DFT results

DFT (r2SCAN) predicts that Mg₄In₃Sn₂ (P1̄) has a partial DOS of In 5s states at EF per eV and In atom of 0.13, a partial DOS of In 5p states at EF per eV and In atom of 0.40, a partial DOS of Sn 5s states at EF per eV and Sn atom of 0.070 and a partial DOS of Sn 5p states at EF per eV and Sn atom of 0.47. GW (G₀W₀@r2SCAN) predicts that RbTlO₂ (R3̄m) has a calculated Eg^dir of 2.26 eV, a quasi-particle pole strength at the valence band top of 0.72, a CBM quasiparticle weight Z of 0.79, a calculated Eg (with SOC) of 2.11 eV and a calculated smallest direct gap including spin–orbit coupling (SOC) of 2.21 eV.